Simulation summary

HISS+SOC gives a freestanding sheet of Ag2TeI6 [#162] (2 layers thick) a computed band-gap energy of 2.05 eV.
OFR2 gives Rh2B [Pnnm] a computed band-gap energy of 0.00 eV.
HISS gives CoCu4Al5 [#12] a computed band-gap energy of 0.00 eV.
r2SCAN gives the (10-10) surface of LaPdIn [P-62m] (13.1 Å film) a computed band-gap energy of 0.00 eV.
r2SCAN+SOC predicts that the (110) surface of B19 TiPt [#51] (8.2 Å slab) has a computed band-gap energy of 0.00 eV.
r2SCAN gives Hf4Zr2AlAs2 [Amm2] a computed band-gap energy of 0.00 eV.
SG4 gives a thin (10-10)-oriented layer of MgCu3Zn2 (thickness ≈ 11 Å, Ni substituted for the outermost Cu) a computed band-gap energy of 0.00 eV.
r2SCAN gives Sr6Te5Se [#12] a computed band-gap energy of 2.18 eV.
HSE06 predicts that the (10-10) surface of Y6RuSb2 [#189] (14.1 Å slab) has a computed band-gap energy of 0.00 eV.
HSE06 gives the (101) surface of NiAlNO [P4/nmm] (15.6 Å film) a computed band-gap energy of 0.00 eV.
LDA gives the (11-20) surface of RuPt [#166] (6.8 Å slab) a computed band-gap energy of 0.00 eV.
HSEsol predicts that the (110) surface of CoAgCu [#12] (10.1 Å slab) has a computed band-gap energy of 0.00 eV.
LDA predicts that the (110) surface of CaYAuSn [F-43m] (12.9 Å film) has a computed band-gap energy of 0.00 eV.
r2SCAN predicts that the (10-10) surface of ZrPtSi [#189] (3.8 Å slab) has a computed band-gap energy of 0.00 eV.
HISS gives the (100) surface of BaZnO2 [#33] (6.3 Å slab) a computed band-gap energy of 3.71 eV.
HSE06 gives the (001) surface of RuAsTe [#14] (14.7 Å slab) a computed band-gap energy of 0.00 eV.